Simulation summary

Crystal, Symmetry, Case, Theory, Remark, Atom-averaged self-diffusivity of the melt at the predicted melting point from first-principles molecular dynamics [10⁻⁵ cm²/s]
rock-salt ZrN, Fm-3m, "temperature: melting, phases: both", "ab initio molecular dynamics (r2SCAN, at a learned potential's melting point)", with its light atoms made heavier, 8.8
Li1 Tl1, "Pm-3m, no. 221", -, "ab initio molecular dynamics (r2SCAN, at a learned potential's melting point)", with its light atoms made heavier, 1.2
CaAuBi, F-43m, -, "ab initio molecular dynamics (r2SCAN, at a learned potential's melting point)", with its light atoms made heavier, 1.5